Computed values

Within r2SCAN, W4Mo (Fmmm) (+2.4% uniaxial strain along [010]) (remark: without LO-TO splitting) is found to have a highest zone-center phonon of 237 cm-1.
Within PBEsol, RbNaZnO$_{2}$ (No. 15) (on the lattice of KNaZnO2) (remark: without LO-TO splitting) is found to have a highest zone-center phonon of 523 cm-1.